DFT results

r2SCAN predicts that Th at the Σ11 (113)[1-10] symmetric tilt grain boundary in fcc Ir (one solute atom per 0.86 nm²) (remark: only its sign was checked against measurements) has a Rice-Wang change in work of separation per solute atom, solute at its most stable site on either fracture surface (negative if embrittling) of -3.77 eV and an areal change in separation energy caused by the solute, for the most favorable site on either fracture surface of -0.70 J/m2. binary-encounter-Bethe (BEB) theory on Hartree-Fock orbitals with an ωB97M-V threshold predicts that gaseous InH3(NH3) (name: amminetrihydridoindium) (remark: not checked against measurements) has an electron-impact TICS at 70 eV of 8.63 Å², an electron-impact TICS at 100 eV of 8.34 Å², an electron-impact TICS at 200 eV of 6.70 Å², an electron-impact TICS at 500 eV of 4.06 Å² and an electron-impact TICS at 1000 eV of 2.51 Å². B3LYP-D4/C-PCM gives the TS2 structure for aqueous-phase Si–O scission of SiF3-OSiF3 (a molecular model of SiO2) by the OH⁻ anion (3 further explicit waters, etchant at 1 mol/L, associative path; at this point: Si-O breaks) a Si-O bond distance (bond to the leaving group) of 2.678 Å and an unsigned wavenumber of the imaginary mode of 62 1/cm. r2SCAN predicts that an O atom (bonded to 2 In, 1 Ga and 1 Zn at 1.93 to 2.31 Å) in amorphous In-Ga-Zn oxide (In:Ga:Zn = 3:1:2) (defect-free, quenched sample 1) (remark: such values missed their lab check; a learned potential made the glass; the sign means little, as η is near 1) has a ¹⁷O QCC (C_Q) of 4.47 MHz and a η (EFG) of 0.90.